Q: What does r²SCAN give for As replacing Si at the N-terminated TiN(111)/C54 TiSi₂(001) coincidence interface (substitution for Si, distance to interface plane 2.2 Å, 1 solute/1.38 nm², 7:19 surface cells, twisted by 4.2°, TiN strained by -3.1% and -3.6% in plane, shortest axis a and longest c) (remark: not checked against measurements; an idealized interface, with no sites tried inside the TiN; the solute relaxes over 1 Å off that site)?
A: The E_seg vs. substitutional solute in bulk TiSi₂ (E_seg < 0: segregation favored) is 0.12 eV.

Q: What does r²SCAN give for an atom of aluminum in place of silicon at the coherent boundary between the (001) face of C54 TiSi₂ and the O-terminated (0001) face of α-quartz SiO₂ (substitution for Si, distance to interface plane 1.3 Å, 1 solute/0.59 nm², 1:1 surface cells, twisted by 0.1°, SiO₂ strained by -2.9% and -3.4% in plane, shortest axis a and longest c) (remark: not checked against measurements; an idealized interface, with no sites tried inside the SiO2)?
A: The E_seg vs. substitutional solute in bulk TiSi₂ (E_seg < 0: segregation favored) is -0.25 eV.

Task: estimate the GGA-PBEsol result for W substituting for Si at the coincidence interface of C54 TiSi2(001) with Ru(0001) (one solute atom per 0.79 nm², matched at 1:3 surface cells, rotated by 29.9°, Ru strained by 2% and 1.4%, with a the shortest axis and c the longest) (remark: not checked against measurements; an idealized interface, with no sites tried inside the Ru).
Answer: E_seg at the most stable segregation site, relative to a substitutional site in bulk TiSi₂ (negative if bound) -0.73 eV

Task: estimate the GGA-PBEsol result for C54 TiSi₂ with Al substituted on Ti sites at the (101) twin boundary (areal solute density 1/0.80 nm⁻², indices referred to a cell with a < b < c) (remark: not checked against measurements).
Answer: E_seg at the most stable segregation site, relative to a substitutional site in bulk TiSi₂ (negative if bound) -0.21 eV